Computed values

According to PBE+D3(BJ), a neutral O interstitial in Ge5SiN8 in F-43m (28-atom cell, from the pure elements) has an E<sub>f</sub> of 1.4 eV.

At the MACE-MPA-0 (machine-learned potential) level, a neutral Al vacancy (site 3 of 5) in Al5P3As2 in R3m (30-atom cell, from the pure elements) shows an E<sub>f</sub> of 3.6 eV.

According to PBEsol, a neutral N interstitial in Ta3Nb2C5 in C2/m (30-atom cell, from the pure elements) has an E<sub>f</sub> of 3.7 eV.

According to PBEsol+D3, a Cl<sub>N</sub><sup>×</sup> center in La<sub>2</sub>NCl<sub>3</sub> in Ibam (24-atom cell, chemical potentials of the pure elements) (remark: doubtful: it includes the strain energy of another functional's geometry) has an E<sub>f</sub> of 2.3 eV.

According to PBEsol, a neutral Cu interstitial in InAlN2 in P3m1 (36-atom cell, from the pure elements) (remark: doubtful: it includes the strain energy of another functional's geometry) has an E<sub>f</sub> of 3.6 eV.

According to PBE, a neutral Nb vacancy (site 1 of 4) in TiNb2AlC2 in P3m1 (48-atom cell, from the pure elements) (remark: doubtful: it includes the strain energy of another functional's geometry) has an E<sub>f</sub> of 3.7 eV.

At the optB88-vdW level, a V<sub>Te</sub><sup>×</sup> center in WMoS<sub>2</sub>Te<sub>2</sub> in P-6m2 (-0.75% biaxial epitaxial strain on (0001) (ordered-phase indexing), 24-atom simulation cell, elemental phases as reference) (remark: doubtful: it includes the strain energy of another functional's geometry) shows an E<sub>f</sub> of 0.7 eV.

At the AM05 level, a Ge<sub>Mo</sub><sup>×</sup> center in MoGeSi in I4mm (27-atom cell, chemical potentials of the pure elements) (remark: doubtful: it includes the strain energy of another functional's geometry) shows an E<sub>f</sub> of 4.9 eV.

At the PET-MAD-S 1.6 (machine-learned potential) level, a V<sub>Th</sub><sup>×</sup> center in Cu<sub>2</sub>Th in P6/mmm (in the copper-rich limit, using a cell of 36 atoms) shows an E<sub>f</sub> of 3.2 eV.

According to LDA, a V<sub>Mg</sub><sup>×</sup> center in ZnMg<sub>3</sub>O<sub>4</sub> in Pm-3m (32-atom cell, chemical potentials of the pure elements) (remark: doubtful: it includes the strain energy of another functional's geometry) has an E<sub>f</sub> of 8.5 eV.

At the PBEsol level, a V<sub>S</sub><sup>×</sup> center (site 3 of 3) in a sheet of Sn<sub>3</sub>SiS<sub>8</sub> (24-atom cell, chemical potentials of the pure elements) shows an E<sub>f</sub> of 1.7 eV.

According to PET-OMat-S (machine-learned potential), a V<sub>Mo</sub><sup>×</sup> center (site 2 of 2) in Mo<sub>3</sub>WN<sub>4</sub> in P-3m1 (32-atom cell, chemical potentials of the pure elements) has an E<sub>f</sub> of -0.1 eV.

At the PBEsol level, a neutral Cd vacancy (site 6 of 6) in Cd3Se2Te in P3m1 (36-atom cell, from the pure elements) shows an E<sub>f</sub> of 3.1 eV.

According to r²SCAN+rVV10, a neutral N vacancy in cubic Hf3N4 in I-43d (28-atom cell, N-rich) (remark: doubtful: it includes the strain energy of another functional's geometry) has an E<sub>f</sub> of 4.1 eV.

According to LDA, a V<sub>Si</sub><sup>×</sup> center (4-fold site) in GeSi<sub>2</sub>C<sub>2</sub>Sn in P3m1 (24-atom cell, chemical potentials of the pure elements) (remark: doubtful: it includes the strain energy of another functional's geometry) has an E<sub>f</sub> of 1.5 eV.

According to PET-MAD-S 1.6 (machine-learned potential), a V<sub>Se</sub><sup>×</sup> center (site 1 of 3) in WNbSSe<sub>3</sub> in P3m1 (24-atom cell, chemical potentials of the pure elements) (remark: doubtful: it includes the strain energy of another functional's geometry) has an E<sub>f</sub> of 2.4 eV.

At the MACE-MPA-0 (machine-learned potential) level, a V<sub>Nb</sub><sup>×</sup> center in high-temperature tetragonal NbPO<sub>5</sub> (28-atom cell, chemical potentials of the pure elements) shows an E<sub>f</sub> of 16.9 eV.

At the vdW-DF-C09 level, a V<sub>C</sub><sup>×</sup> center (site 1 of 2) in Ta<sub>2</sub>HfC<sub>3</sub> in Immm (30-atom cell, chemical potentials of the pure elements) (remark: doubtful: it includes the strain energy of another functional's geometry) shows an E<sub>f</sub> of 1.1 eV.

At the r2SCAN level, a neutral O vacancy (next to 2 Fe and 2 Sc) in FeScO3 in R32 (40-atom cell, from the pure elements) (remark: doubtful: it includes the strain energy of another functional's geometry) shows an E<sub>f</sub> of 5.1 eV.

At the PET-OMAD-S (machine-learned potential) level, a Sc<sub>Al</sub><sup>×</sup> center in AlScN<sub>2</sub> in P3m1 (36-atom cell, chemical potentials of the pure elements) shows an E<sub>f</sub> of -1.0 eV.

At the PBEsol+D3(BJ) level, a V<sub>Zn</sub><sup>×</sup> center (site 3 of 3) in Zn<sub>3</sub>MgO<sub>4</sub> in Pm (32-atom cell, chemical potentials of the pure elements) (remark: doubtful: it includes the strain energy of another functional's geometry) shows an E<sub>f</sub> of 6.5 eV.

At the vdW-DF-cx level, a Ge<sub>Te</sub><sup>×</sup> center (3-fold site) in SnGe<sub>3</sub>Se<sub>2</sub>Te<sub>2</sub> in R3m (32-atom cell, chemical potentials of the pure elements) (remark: doubtful: it includes the strain energy of another functional's geometry) shows an E<sub>f</sub> of 1.3 eV.

According to PBE, a neutral Cd-on-Mg antisite in MgCd2ZnTe4 in P1 (32-atom cell, from the pure elements) has an E<sub>f</sub> of 0.8 eV.

At the PBE level, an O<sub>i</sub><sup>×</sup> center in NaCl (in the chlorine-rich limit, using a cell of 32 atoms) shows an E<sub>f</sub> of 1.3 eV.

At the RPBE+D3 level, a Cd<sub>Zn</sub><sup>×</sup> center (site 2 of 2) in ZnCdMg<sub>2</sub>O<sub>4</sub> in Cm (32-atom cell, chemical potentials of the pure elements) (remark: doubtful: it includes the strain energy of another functional's geometry) shows an E<sub>f</sub> of 1.1 eV.

At the rev-vdW-DF2 level, a neutral W-on-Mo antisite in MoWS4 in P-6m2 (under +1.6% of biaxial strain in the (0001) plane, 24-atom cell, from the pure elements) shows an E<sub>f</sub> of 0.2 eV.

At the PBE+D3(BJ) level, a V<sub>P</sub><sup>×</sup> center in P in Cmce (48-atom cell, chemical potentials of the pure elements) shows an E<sub>f</sub> of 1.6 eV.

At the PET-OMat-S (machine-learned potential) level, a V<sub>Sc</sub><sup>×</sup> center (site 2 of 2) in InSc<sub>6</sub>YN<sub>8</sub> in Cmmm (32-atom cell, chemical potentials of the pure elements) shows an E<sub>f</sub> of 9.1 eV.

At the PBE level, a V<sub>Si</sub><sup>×</sup> center in SiO<sub>2</sub> in Imma (in the oxygen-rich limit, using a cell of 36 atoms) (remark: doubtful: the cell's symmetry or starting geometry may have kept it from a lower structure) shows an E<sub>f</sub> of 7.6 eV.

According to r2SCAN, a V<sub>K</sub><sup>×</sup> center in perovskite MgKF<sub>3</sub> in Pm-3m (40-atom cell, chemical potentials of the pure elements) has an E<sub>f</sub> of 7.3 eV.

According to PBEsol, a neutral H interstitial in HfSiC2 in P63mc (under +0.8% of biaxial strain in the (0001) plane (on the ordered crystal's own axes), 32-atom cell, from the pure elements) has an E<sub>f</sub> of 0.7 eV.

According to PET-OMat-S (machine-learned potential), a Mo<sub>Ta</sub><sup>×</sup> center in MoWTa in P3m1 (27-atom cell, chemical potentials of the pure elements) has an E<sub>f</sub> of 0.0 eV.